First-principles data

Calculations on a free-standing (011) film of 8 cation layers cut from polar orthorhombic (Pca21) ZrO2 (polar axis c, with 1 × (O replaced by 2 Cl) on each face per 38 Å² cell, faces named by its polarization as cut) with LDA on r2SCAN+rVV10 geometries (remark: not checked against measurements; the film left that phase as it relaxed, and what it became depends on the search; the bare film is only metastable) yield a ΔE per O → 2 Cl exchange vs. the bare slab (HCl in, H$_{2}$O out, negative if favorable) of -2.690 eV.

Calculations on a single In atom adsorbed on the pristine β-Mo$_{2}$N(001) surface with transition-state theory on RPBE with rev-vdW-DF2's prefactor (remark: the same calculation in r2SCAN+rVV10 missed its lab check on barriers) yield a single-path hopping rate in the most favorable direction at 25 °C of 630000 s⁻¹, a single-path hopping rate in the most favorable direction at 100 °C of 1.4e+07 s⁻¹, a single-path hopping rate in the most favorable direction at 250 °C of 5e+08 s⁻¹ and a single-path hopping rate in the most favorable direction at 400 °C of 3.6e+09 s⁻¹.

With r2SCAN, we obtain for RuO2 (P42/mnm) (rutile-type structure, in shear on (110) along [001], other stresses relaxed) (remark: run without spin, though a magnetic state lies lower at the highest stress) a shear force per unit deformed area at 1.4% shear strain of 1.72 GPa, a shear force per unit deformed area at 3.5% shear strain of 4.31 GPa, a shear force per unit deformed area at 7% shear strain of 8.58 GPa, a shear force per unit deformed area at 10.5% shear strain of 12.8 GPa, a shear force per unit deformed area at 14% shear strain of 16.9 GPa and a shear force per unit deformed area at 17.5% shear strain of 20.8 GPa.

With DD-PBE0, we obtain for the F_O defect in amorphous Ga$_{2}$O$_{3}$ (at the oxygen site whose three bonds to gallium measured 1.86, 1.86 and 1.91 Å before defect formation) (remark: a learned potential made the glass; not checked against measurements; one site in one model) a Fermi level, counted upwards from the conduction band minimum, at which the ion takes two electrons and parts into a neutral O vacancy and a distant ion (charge +1) of -0.85 eV.

With rev-vdW-DF2, we obtain for the reaction Ni(CH2CHCH2)(Cp)* → Ni(CH2CCH2)(Cp)* + H* on Ni-terminated δ-Ni2Si(100) (axes b < a < c) precovered with 22.9 Ni per nm² (cell cross-section 1.05 nm^2) (remark: this method missed its lab check on clean surfaces' barriers; the program warned about an electronic state) a saddle-point energy with respect to the gaseous reactant of -2.92 eV and a ΔΔE_TS (covered − clean, each vs. gas phase) of -1.17 eV.

With PBE0-D3(BJ)//ωB97X-D3(BJ), we obtain for an intermediate of the gas-phase ligand exchange MoCp2Cl2 + AlH3 → MoHCpCl2 + AlH2Cp (singlet state, old and new bonds both present) (remark: not checked against measurements) an enthalpy relative to the separated reactants at 298 K of -13.9 kJ mol⁻¹.

Calculations on the reaction N2H4* → NH2NH* + H* on Ir(111) precovered with 1.9 hfac per nm² (1.61 nm² cell, hfac: hexafluoroacetylacetonate) with rev-vdW-DF2 (remark: this method missed its lab check on clean surfaces' barriers; the barrier may be too high, as the path starts above the reactants' lowest state; the clean surface's cell may differ in width) yield a ΔΔE_TS (covered − clean, each vs. gas phase) of -0.16 eV.

Calculations on the band of the Al-C stretch of CH3 bonded to Al (mixed with the rock of CH3 bonded to Al; one mode per cell) at the reacting site after the step AlMe3 → AlMe2* + Me* on clean Rh(111) (supercell cross-section 1.0 nm²) with r2SCAN+rVV10 (remark: not checked against measurements; the product may have lower forms) yield an infrared intensity I$_{⊥}$ (per cell, field perpendicular to the surface plane) of 31 km/mol.